Computed values

Crystal	Symmetry	Functional	Remark	Result	lab value
Ra2MnMoO6	Fm-3m	r²SCAN+U shifted to the HSE06 gap	-	long-wavelength refractive index 2.25; clamped-ion dielectric permittivity ε(∞) 5.08; real refractive index (589 nm) 2.36; photon energy at which the direct absorption coefficient reaches 1 μm⁻¹ 2.96 eV; calculated excess of the optical onset over the energy gap 0.25 eV; photon energy at which the direct absorption coefficient reaches 10 μm⁻¹ 4.02 eV	-
Li4MnFeO6	C2, No. 5	r²SCAN+U shifted to the HSE06 gap	-	long-wavelength refractive index 2.35; clamped-ion dielectric permittivity ε(∞) 5.51; real refractive index (589 nm) 2.05; birefringence in the long-wavelength limit 0.305; birefringence Δn at 589 nm 0.925; photon energy at which the direct absorption coefficient reaches 1 μm⁻¹ 1.91 eV	-
LiCeAgSe3	P21/m, No. 11	r²SCAN shifted to the HSE06 gap	-	long-wavelength refractive index 3.68; clamped-ion dielectric permittivity ε(∞) 13.5; real refractive index (589 nm) 2.83; birefringence in the long-wavelength limit 0.215; birefringence Δn at 589 nm 0.859; photon energy at which the direct absorption coefficient reaches 1 μm⁻¹ 0.84 eV	-
Bi2W2O9	Pbcn, No. 60	r²SCAN shifted to the HSE06 gap	-	long-wavelength refractive index 2.33; clamped-ion dielectric permittivity ε(∞) 5.45; real refractive index (589 nm) 2.43; birefringence in the long-wavelength limit 0.074; birefringence Δn at 589 nm 0.093; Abbe number 20	-
RbKS	Pnma, No. 62	r²SCAN+rVV10 shifted to the HSE06 gap	-	long-wavelength refractive index 1.84; clamped-ion dielectric permittivity ε(∞) 3.39; real refractive index (589 nm) 1.91; birefringence in the long-wavelength limit 0.018; birefringence Δn at 589 nm 0.022; Abbe number 16	-
CaEu2B10O19	C2, No. 5	r²SCAN shifted to the HSE06 gap	-	long-wavelength refractive index 1.76; clamped-ion dielectric permittivity ε(∞) 3.09; real refractive index (589 nm) 1.89; birefringence in the long-wavelength limit 0.154; birefringence Δn at 589 nm 0.294; photon energy at which the direct absorption coefficient reaches 1 μm⁻¹ 2.50 eV	-
Ho2Cu(SO4)2(TeO3)2	P-1, No. 2	r²SCAN shifted to the HSE06 gap	-	long-wavelength refractive index 1.78; clamped-ion dielectric permittivity ε(∞) 3.15; real refractive index (589 nm) 1.79; birefringence in the long-wavelength limit 0.086; birefringence Δn at 589 nm 0.094; Abbe number 57	-
BiGaF6	R-3, No. 148	r²SCAN shifted to the HSE06 gap	-	long-wavelength refractive index 1.60; clamped-ion dielectric permittivity ε(∞) 2.56; real refractive index (589 nm) 1.62; birefringence in the long-wavelength limit 0.004; birefringence Δn at 589 nm 0.004; Abbe number 46	-
LiAgPb2Br6	R3	r²SCAN shifted to the HSE06 gap with spin–orbit coupling	-	long-wavelength refractive index 2.16; clamped-ion dielectric permittivity ε(∞) 4.67; real refractive index (589 nm) 2.28; birefringence in the long-wavelength limit 0.050; birefringence Δn at 589 nm 0.065; Abbe number 12	-
CsRb2K(TeO3)2	P321	r²SCAN shifted to the HSE06 gap	-	long-wavelength refractive index 1.70; clamped-ion dielectric permittivity ε(∞) 2.90; real refractive index (589 nm) 1.74; birefringence in the long-wavelength limit 0.081; birefringence Δn at 589 nm 0.092; Abbe number 29	-
RbNbO(P2O7)	P21/c	r²SCAN shifted to the HSE06 gap	-	long-wavelength refractive index 1.66; clamped-ion dielectric permittivity ε(∞) 2.76; real refractive index (589 nm) 1.68; birefringence in the long-wavelength limit 0.054; birefringence Δn at 589 nm 0.055; Abbe number 41	-
BaCd2As2S6	Cmce, No. 64	r²SCAN+rVV10 shifted to the HSE06 gap	-	long-wavelength refractive index 2.48; clamped-ion dielectric permittivity ε(∞) 6.16; real refractive index (589 nm) 2.65; birefringence in the long-wavelength limit 0.118; birefringence Δn at 589 nm 0.154; photon energy at which the direct absorption coefficient reaches 1 μm⁻¹ 2.77 eV	-
CuPSe3	P42/mnm, No. 136	r²SCAN shifted to the HSE06 gap	-	long-wavelength refractive index 2.86; clamped-ion dielectric permittivity ε(∞) 8.21; real refractive index (589 nm) 3.22; birefringence in the long-wavelength limit 0.311; birefringence Δn at 589 nm 0.362; photon energy at which the direct absorption coefficient reaches 1 μm⁻¹ 1.57 eV	-
C8H14Cl2N10	P-1, No. 2	r²SCAN+rVV10 shifted to the HSE06 gap	-	long-wavelength refractive index 1.96; clamped-ion dielectric permittivity ε(∞) 3.86; real refractive index (589 nm) 2.16; birefringence in the long-wavelength limit 0.822; birefringence Δn at 589 nm 1.239; photon energy at which the direct absorption coefficient reaches 1 μm⁻¹ 3.05 eV	-
K2AgCuF6	Fm-3m, No. 225	r²SCAN shifted to the HSE06 gap	-	long-wavelength refractive index 2.63; clamped-ion dielectric permittivity ε(∞) 6.89; real refractive index (589 nm) 1.65; photon energy at which the direct absorption coefficient reaches 1 μm⁻¹ 1.23 eV; calculated excess of the optical onset over the energy gap 0.00 eV; photon energy at which the direct absorption coefficient reaches 10 μm⁻¹ 1.55 eV	-
CaAl2(NH2)8	Pc, No. 7	r²SCAN+rVV10 shifted to the HSE06 gap	-	long-wavelength refractive index 1.61; clamped-ion dielectric permittivity ε(∞) 2.59; real refractive index (589 nm) 1.63; birefringence in the long-wavelength limit 0.026; birefringence Δn at 589 nm 0.031; Abbe number 46	-
PbO2	P21/m	r²SCAN+rVV10 shifted to the HSE06 gap	-	long-wavelength refractive index 2.16; clamped-ion dielectric permittivity ε(∞) 4.68; real refractive index (589 nm) 2.33; birefringence in the long-wavelength limit 0.097; birefringence Δn at 589 nm 0.123; photon energy at which the direct absorption coefficient reaches 1 μm⁻¹ 2.36 eV	PbO2 (plattnerite, P42/mnm): size of the birefringence 0.005 (at 589 nm); PbO2 (rutile type, P42/mnm): electronic permittivity 6.76 (from n squared); PbO2 (tetragonal, P42/mnm): refractive index 2.229 (293 K)
C20H14O2	P-1, No. 2	r²SCAN+rVV10 shifted to the HSE06 gap	-	long-wavelength refractive index 1.86; clamped-ion dielectric permittivity ε(∞) 3.45; real refractive index (589 nm) 1.92; birefringence in the long-wavelength limit 0.427; birefringence Δn at 589 nm 0.494; Abbe number 17	-
AgCuSe	Pnma	r²SCAN shifted to the HSE06 gap	-	long-wavelength refractive index 3.34; clamped-ion dielectric permittivity ε(∞) 11.2; real refractive index (589 nm) 3.60; birefringence in the long-wavelength limit 0.470; birefringence Δn at 589 nm 0.187; photon energy at which the direct absorption coefficient reaches 1 μm⁻¹ 0.83 eV	-
MnSnTeO6	P321, No. 150	r²SCAN+U shifted to the HSE06 gap	-	long-wavelength refractive index 1.95; clamped-ion dielectric permittivity ε(∞) 3.81; real refractive index (589 nm) 2.00; birefringence in the long-wavelength limit 0.036; birefringence Δn at 589 nm 0.035; photon energy at which the direct absorption coefficient reaches 1 μm⁻¹ 3.11 eV	-
K2Pd(OH)6	R-3	r²SCAN shifted to the HSE06 gap	-	long-wavelength refractive index 1.82; clamped-ion dielectric permittivity ε(∞) 3.33; real refractive index (589 nm) 1.88; birefringence in the long-wavelength limit 0.046; birefringence Δn at 589 nm 0.054; Abbe number 22	-
MoO(PO4)	P-1, No. 2	r²SCAN+U shifted to the HSE06 gap	-	long-wavelength refractive index 1.97; clamped-ion dielectric permittivity ε(∞) 3.87; real refractive index (589 nm) 2.04; birefringence in the long-wavelength limit 0.173; birefringence Δn at 589 nm 0.185; photon energy at which the direct absorption coefficient reaches 1 μm⁻¹ 2.71 eV	-
C13H14ClN3O3	P-1	r²SCAN+rVV10 shifted to the HSE06 gap	-	long-wavelength refractive index 1.75; clamped-ion dielectric permittivity ε(∞) 3.06; real refractive index (589 nm) 1.80; birefringence in the long-wavelength limit 0.422; birefringence Δn at 589 nm 0.480; Abbe number 21	-
C19H16BrOP	P21	r²SCAN+rVV10 shifted to the HSE06 gap	-	long-wavelength refractive index 1.81; clamped-ion dielectric permittivity ε(∞) 3.28; real refractive index (589 nm) 1.87; birefringence in the long-wavelength limit 0.109; birefringence Δn at 589 nm 0.125; Abbe number 19	-
Cs2CoI5	I4mm	r²SCAN+U+rVV10 shifted to the HSE06 gap	-	long-wavelength refractive index 3.32; clamped-ion dielectric permittivity ε(∞) 11.1; real refractive index (589 nm) 1.80; birefringence in the long-wavelength limit 1.296; birefringence Δn at 589 nm 0.042; photon energy at which the direct absorption coefficient reaches 1 μm⁻¹ 0.46 eV	-
AgSb2	P21/c	r²SCAN+rVV10 shifted to the HSE06 gap	-	long-wavelength refractive index 4.28; clamped-ion dielectric permittivity ε(∞) 18.3; real refractive index (589 nm) 4.59; birefringence in the long-wavelength limit 0.342; birefringence Δn at 589 nm 0.738; photon energy at which the direct absorption coefficient reaches 1 μm⁻¹ 1.04 eV	-
Na4PbF6	Cmcm	r²SCAN shifted to the HSE06 gap	-	long-wavelength refractive index 1.53; clamped-ion dielectric permittivity ε(∞) 2.34; real refractive index (589 nm) 1.55; birefringence in the long-wavelength limit 0.028; birefringence Δn at 589 nm 0.029; Abbe number 43	-
KNa2PuI6	R3	r²SCAN+rVV10 shifted to the HSE06 gap	-	long-wavelength refractive index 1.81; clamped-ion dielectric permittivity ε(∞) 3.27; real refractive index (589 nm) 1.85; birefringence in the long-wavelength limit 0.008; birefringence Δn at 589 nm 0.009; Abbe number 27	-
AgBiGe2Se6	C2/c, No. 15	r²SCAN+rVV10 shifted to the HSE06 gap	-	long-wavelength refractive index 3.25; clamped-ion dielectric permittivity ε(∞) 10.6; real refractive index (589 nm) 3.87; birefringence in the long-wavelength limit 0.245; birefringence Δn at 589 nm 0.402; photon energy at which the direct absorption coefficient reaches 1 μm⁻¹ 1.53 eV	-
Ba2P2Se6	R-3, No. 148	r²SCAN+rVV10 shifted to the HSE06 gap	-	long-wavelength refractive index 2.53; clamped-ion dielectric permittivity ε(∞) 6.39; real refractive index (589 nm) 2.74; birefringence in the long-wavelength limit 0.301; birefringence Δn at 589 nm 0.391; photon energy at which the direct absorption coefficient reaches 1 μm⁻¹ 2.49 eV	-
K2TbIO6	Fm-3m, No. 225	r²SCAN shifted to the HSE06 gap	4f levels left out	long-wavelength refractive index 1.81; clamped-ion dielectric permittivity ε(∞) 3.29; real refractive index (589 nm) 1.84; Abbe number 46; photon energy at which the direct absorption coefficient reaches 1 μm⁻¹ 5.50 eV; calculated excess of the optical onset over the energy gap 1.26 eV	-
Li4PoO4	Cmcm, No. 63	r²SCAN shifted to the HSE06 gap	-	long-wavelength refractive index 2.02; clamped-ion dielectric permittivity ε(∞) 4.07; real refractive index (589 nm) 2.10; birefringence in the long-wavelength limit 0.124; birefringence Δn at 589 nm 0.136; Abbe number 15	-